Co2FeNiS6 (space group R3), +0.75% [0001] uniaxial strain by SevenNet-l3i5 (machine-learned potential) -> total energy per atom referenced to zero strain 0.086 meV/atom, tension-positive uniaxial stress 0.275 GPa
PuCo3 (space group R-3m), +0.5% biaxial strain in the (0001) plane by PET-OMat-S (machine-learned potential) -> total energy per atom referenced to zero strain 0.652 meV/atom, mean in-plane stress (negative in compression) 1.501 GPa
brownmillerite-type Sr2In2O5, (100) biaxial strain, ε = -1.6% by DFT (PBEsol) -> total energy per atom referenced to zero strain 4.321 meV/atom, mean in-plane stress (negative in compression) -2.687 GPa
Heusler Ni2CuSn, [110]–[001] shear strain: +3% by PET-OMat-S (machine-learned potential) -> total energy per atom referenced to zero strain 3.207 meV/atom, stress in shear 2.583 GPa
Pb3CdSe4 (space group P4/mmm), -4.5% uniaxial strain along [110] by GFN1-xTB (tight binding) -> total energy per atom referenced to zero strain 39.47 meV/atom, tension-positive uniaxial stress -11.43 GPa
KNaCu2TeSe (space group P-3m1), [11-20]–[1-100] shear strain: +1.8% by DFT (PBEsol) -> total energy per atom referenced to zero strain 0.565 meV/atom, stress in shear 0.500 GPa
C4Br4S3 (space group P-1), (010) biaxial strain, ε = -1.5% by r2SCAN+D3(BJ)-ATM -> total energy per atom referenced to zero strain 0.615 meV/atom, mean in-plane stress (negative in compression) -0.306 GPa
Zr2SOH2Br2 (space group Pm), [100]–[010] shear strain: +3.6% by DFT-LDA -> total energy per atom referenced to zero strain 4.942 meV/atom, stress in shear 2.696 GPa
PdAu2 (space group C2/m), -2.4% [010] uniaxial strain by DFT (PBEsol) (remark: doubtful) -> total energy per atom referenced to zero strain 1.799 meV/atom
Mg2Ni3Si (space group R-3m), -2% uniaxial strain along [0001] by PET-MAD-S 1.6 (machine-learned potential) -> total energy per atom referenced to zero strain 4.112 meV/atom, tension-positive uniaxial stress -5.082 GPa
ordered Ge6.5Si0.5C (space group Cm), -3% [001] uniaxial strain by DFT (PBEsol) -> total energy per atom referenced to zero strain 7.886 meV/atom, tension-positive uniaxial stress -4.258 GPa
BaVNiP2 (space group I-4m2), +2% equibiaxial strain in (001), other strain components zero by DFT (PBEsol) -> total energy per atom referenced to zero strain 9.033 meV/atom, mean in-plane stress (negative in compression) 3.848 GPa
YRuIr (space group Imma), -3.6% equibiaxial strain in (001), other strain components zero by r2SCAN meta-GGA -> total energy per atom referenced to zero strain 69.03 meV/atom, mean in-plane stress (negative in compression) -18.72 GPa
D019 MoCo3 (space group P63/mmc), (0001) biaxial strain, ε = -0.5% by PET-OMat-S (machine-learned potential) -> total energy per atom referenced to zero strain 0.850 meV/atom, mean in-plane stress (negative in compression) -2.447 GPa
alpha-Y2Si2O7 (space group P-1), +0.5% uniaxial strain along [001] by PET-OMAD-S (machine-learned potential) -> total energy per atom referenced to zero strain 0.125 meV/atom, tension-positive uniaxial stress 0.694 GPa
Na2BaSrB2O6 (space group Cm), +2% biaxial strain in the (100) plane by r2SCAN meta-GGA -> total energy per atom referenced to zero strain 4.133 meV/atom, mean in-plane stress (negative in compression) 2.681 GPa